Computed values

PBEsol + Kubo-Greenwood run on non-crystalline Ta45Si30C25, quenched from the melt, no thermal motion (remark: the same calculation in r2SCAN missed its lab check on glasses; some light atoms bonded to each other; a learned potential made the glass) finished: residual electrical resistivity ρ_res = 185 micro-ohm cm
B3LYP-D4/C-PCM with no outer waters run on [Ba(HPO4)(H2O)7] species in an aqueous medium, distorted dodecahedral, singlet, ligand bound by 1 phosphoryl O, protonated at phosphoryl O; ligand, in any protonation state: phosphate finished: O–H bond length of the H with the most positive partial charge = 0.970 Å, zero-point energy = 496.0 kJ mol⁻¹, barium coordination number (CN) = 8
PBEsol run on W in Im-3m, Mn on W's site at the 1/2⟨111⟩ 71° mixed dislocation, Burgers vector 1/2⟨111⟩, line along ⟨111⟩, glide plane (110), one defect per 8.2 Å of line finished: shortest interatomic distance to Mn at the core = 2.37 Å, q_Löwdin(Mn) at the dislocation core = 0.31 e, distance from the dislocation core center to the most stable site = 1.3 Å, excess Voronoi volume of its most stable site in the clean dislocation core = -3.1 %
PBE0-D3(BJ)//ωB97X-D3(BJ) run on gas-phase dissociation LaCp2(SH) → LaCp2 + SH (remark: not checked against measurements) finished: 0 K bond dissociation energy = 3.97 eV
PBEsol on HSE06 geometries run on 4H-silicon carbide, beryllium replacing silicon neighboring sulfur replacing carbon, 4H polytype, charge +1, spin 1/2, on the hexagonal site of Si and the quasi-cubic site of C, about C1 symmetry, nucleus: Si with 4 C at 1.87 to 1.90 Å, 1.87 Å from the atom with the most spin (remark: the isotropic part lacks core polarization) finished: Fermi-contact hyperfine coupling a for silicon-29 = 12.8 MHz, ²⁹Si anisotropic hyperfine parameter b (with A∥ = a + 2b) = -1.02 MHz
PBEsol on rescaled r²SCAN geometries run on added boron atom in amorphous Ti60Ni40, in one cell, at the most stable site, with nearby atoms Ni 2.17, Ti 2.33, Ti 2.34, Ti 2.38, Ti 2.43, Ti 2.43, Ti 2.43, Ti 2.47, Ti 2.97 Å away, without zero-point energy (remark: not checked against measurements; a site's energy may be too low, if the glass itself settled; a most stable site has a host atom moved to another place, and a lower one may have been missed; a learned potential made the glass) finished: E_s at the most stable site per atom (α-rhombohedral B reference) = -1.36 eV
harmonic transition-state theory on optB88-vdW//rev-vdW-DF2 run on reaction Ru(CH2CHCH2)2(cod)* → Ru(cyclo[CCH2CH2CHCHCH2CH2CH])(CH2CHCH2)2* + H* on Ru(0001) precovered with 7.5 CO per nm², 1.59 nm² cell, cod: 1,5-cyclooctadiene (remark: the same calculation in rev-vdW-DF2 missed its lab check on clean surfaces' barriers; the barrier may be too high, as the path starts above the reactants' lowest state; any barrier to entering the layer is left out; may be too fast, as any rise to the separated fragments isn't counted) finished: log10 γ (reaction probability per gas-phase collision with the surface, no blocking by the layer, 300 °C) = -4.1
rev-vdW-DF2 run on 6-atom W nanocluster on adsorbate-free beta-Si3N4(0001), most stable structure located, not reacted with the substrate (remark: the same calculation in r2SCAN+rVV10 missed its lab check; the intact adatom is only metastable; rests on an intact structure that is metastable against reacting with the surface; the surface is metastable, as it has a lower form) finished: −E_form per atom of the adsorbed cluster, relative to isolated adatoms (positive = stable) = -0.01 eV
r²SCAN-D4/SMD//B3LYP-D4 run on Si-O bond cleavage of the [SiF3-OAl(OH)3]⁻ cluster (model of Al silicate) by HF (aq), extra explicit waters: 3, etchant: 1 M, mechanism: associative, path: alternative to the lowest found (remark: this method missed its lab check; the metal has fewer neighbors than in many solids, so may react far more easily than its film; the metal may hold too few waters; forms with a further bridge, which can be much lower, were left out) finished: Gibbs free energy of activation ΔG‡ at 25 °C for the greatest climb from the reactants or any previously reached minimum = 34.6 kJ mol⁻¹
r²SCAN+rVV10 run on m-HfO2(-111), clean surface, etch step SF6(g) → 3 F (each on 1 Hf) + SF3 (near the surface, with no covalent bond to it), where the SF3 is held as a cation (SF6 breaking its S-F bond), lateral cell area of 1.31 nm² (remark: not checked against measurements) finished: reaction energy ΔE for the same dissociation step (most stable product found relative to the isolated reactants, possibly bonded differently than in the equation) = -2.13 eV
r2SCAN run on In-Zn-O in the amorphous phase (In:Zn at. ratio 5:1), In atom (neighbours O at 2.07, 2.09, 2.14, 2.15 and 2.24 Å; nearest metal Zn at 2.92 Å; 2.34 Å from the defect) at an O vacancy (charge +2; the missing O was bonded to 2 In and 1 Zn; nearest metals Zn at 2.3 Å, In at 2.3 Å, In at 2.5 Å, Zn at 3.0 Å and Zn at 3.1 Å) (remark: not checked against measurements; a learned potential made the glass; without the cell's charged background, about 0.2 eV higher per unit of positive charge; with the core hole its sign may differ) finished: In 1s binding energy shift in the initial-state approximation, relative to the In mean in the pristine film = 0.36 eV, change in the atom's initial-state In 1s binding energy on introducing the defect = 1.01 eV
HSE06 at r²SCAN's lattice run on wurtzite AlN in P63mc, B on Al's site next to a vacancy of Al, charge -3, C1 symmetry, local vibrational mode: the only one, mainly a stretch of N-B (remark: the structure may be metastable in r2SCAN) finished: harmonic frequency ω = 985 1/cm